Calculated properties

| Formula | Symmetry | Case | Theory | Result |
|---|---|---|---|---|
| GaAlPAs | P3m1 | - | r²SCAN | calculated min. direct gap 1.653 eV |
| GeSiC (11-20) surface | P3m1 | film thickness 8.3 Å | PBE | density of electronic states g(E) within roughly 0.2 eV on either side of the Fermi level 0.261 states/eV per atom |
| ordered In0.6Al0.4P | I-4m2 | - | PET-OMAD-S (machine-learned potential) | G_VRH 34.37 GPa; aggregate Young's modulus Y (VRH) 88.96 GPa; C11 126.1 GPa; C12 34.06 GPa; C13 56.85 GPa; C33 101.2 GPa |
| ordered TiSi0.5Ge0.5 (11-20) surface | P-6m2 | film thickness 7.0 Å | PBEsol | density of electronic states g(E) within roughly 0.2 eV on either side of the Fermi level 1.074 states/eV per atom |